Simulation summary

SnGeF4 [P21] by PBE0 → calculated bandgap 5.51 eV
TiO2(B) [C2/m] by PBE → ΔEf -3.06 eV per atom [expt.: TiO2 (phase not stated): formation enthalpy -944.7 kJ/mol (298 K)]
Pb3CdSe4 [R-3m], indium at the lead position (InPb) (site 1 of 2), 1 in 12 by PBEsol → lattice constant a 4.226 Å, c 41.20 Å, average distance from the impurity site to the 6 nearest atoms 2.937 Å, volume change per atom -0.860 %
Fe2CoPt [Cmcm], (001) surface, 6.1 Å film by r2SCAN → net magnetization 2.18 μB/atom
CrAs [Pnma], (010) surface, 3.6 Å film by r2SCAN → work function Φ 5.30 eV
ordered Ga0.5Al0.5As0.5Sb0.5 [R3m] by PBEsol → C13 30.85 GPa, C33 121.0 GPa, C44 30.09 GPa
GeSi5C5Sn [P3m1], Sb substituting for Si (site 1 of 5), 1 in 15 by PBEsol → lattice constant a 3.257 Å, c 16.80 Å, average distance from the impurity site to the 4 nearest atoms 2.178 Å, volume change per atom 2.671 %
SnPtS4 [C2/m], freestanding sheet, 1 layer by r2SCAN+D3(BJ) → calculated bandgap 1.45 eV